Formula, Space group, System, Theory, Remark, Calculated band gap [eV]
Ta2TiCo9, "P-3m1, no. 164", -3% biaxial strain parallel to (0001), DFT (r2SCAN), -, 0.0
LaScInN3, "Imm2, no. 44", in the YScInN3 lattice, PBE0, -, 2.4
La4Cu4O4SSe3, P4mm, -, WC, -, 1.5
TaNb2Mn, "Immm, no. 71", -, TM, -, 0.0
ordered Ga0.75Al0.25As0.5Sb0.5, "Pmm2, no. 25", in the Ga3AlP2Sb2 lattice, DFT-PBEsol, -, 0.2
Zr2TiMo3N6, "P312, no. 149", -, hybrid DFT (HSE06), -, 0.0
LaPtI, "P-3m1, no. 164", +0.75% biaxial strain parallel to (0001), M06-SX, -, 1.4
AuNO2F6, "P2/m, no. 10", at a pressure of 1 GPa, r2SCAN+D4, -, 2.3
RhPt, Pmmn, -, OFR2, -, 0.0
MgNiGa, "I4mm, no. 107", -, PBEsol+SOC, -, 0.0
BaAuInGe2, "I4mm, no. 107", in the BaAuAlGe2 lattice, HSEsol+SOC, -, 0.0
InAl2BAs4, "Amm2, no. 38", -, DFT (LDA), doubtful: the gap is so narrow that the bands may be crossed or inverted, 0.1